Computed values

r²SCAN run on ordered AgAlTe0.5Se1.5(001) surface [C2, monoclinic] finished: surface energy = 0.35 J/m2
r²SCAN run on D022 titanium trialuminide(110) surface finished: surface energy = 1.88 J/m2
r²SCAN run on Ta2Au [P42/mnm], (201) surface finished: surface energy = 2.56 J/m2
r²SCAN run on Bi2CoHf6(11-21) surface [P-62m, hexagonal], without spin polarization finished: surface energy = 1.55 J/m2
r²SCAN+rVV10 run on Cu3AlSe4 [I-42m], (001) surface finished: surface energy = 0.66 J/m2
r²SCAN run on SrCu2Si2 [I4/mmm], (103) surface finished: surface energy = 1.00 J/m2
r²SCAN run on In2S4Te(110) surface [I4/m, tetragonal] finished: surface energy = 0.25 J/m2
r²SCAN run on CuNiO4Pd(103) surface [Imma, orthorhombic] finished: surface energy = 1.27 J/m2
r²SCAN run on Sc3TeS [P21/m], (101) surface finished: surface energy = 0.87 J/m2
r²SCAN+rVV10 run on LaY2Te4 [Cmcm], (130) surface finished: surface energy = 0.59 J/m2
r²SCAN+rVV10 run on Cu2SiTe3(010) surface [Cc, monoclinic] finished: surface energy = 0.53 J/m2
r²SCAN run on Al10CdO16(01-12) surface [R3m, rhombohedral] finished: surface energy = 1.23 J/m2
r²SCAN+rVV10 run on SeTe(010) surface [P1, triclinic] finished: surface energy = 0.22 J/m2
r²SCAN run on GeNi6Sc2(201) surface [C2/m, monoclinic], without spin polarization finished: surface energy = 1.84 J/m2
r²SCAN+rVV10 run on AsCuO4Pb(010) surface [P-1, triclinic] finished: surface energy = 0.45 J/m2
r²SCAN run on Mg3O8Ta2(110) surface [C2/c, monoclinic] finished: surface energy = 0.85 J/m2
r²SCAN run on AsCoZr(112) surface [Pnma, orthorhombic] finished: surface energy = 1.70 J/m2
r²SCAN run on CaGe2Pt2(201) surface [P4/nmm, tetragonal] finished: surface energy = 0.90 J/m2
r²SCAN run on CoFe5(120) surface [Cmmm, orthorhombic] finished: surface energy = 2.67 J/m2
r²SCAN run on Ca7NbSi2N9 [P-1], (101) surface (remark: may be polar) finished: surface energy = 1.22 J/m2
r²SCAN run on Mn11Si8(001) surface [Pnma, orthorhombic] finished: surface energy = 2.01 J/m2
r²SCAN+rVV10 run on Pd7Se4(221) surface [P2_12_12, orthorhombic] finished: surface energy = 1.15 J/m2
r²SCAN run on CuAlSnS4 [P4122], (110) surface finished: surface energy = 0.51 J/m2
r²SCAN run on Ag2CdSeSiTe3(101) surface [P1, triclinic] finished: surface energy = 0.26 J/m2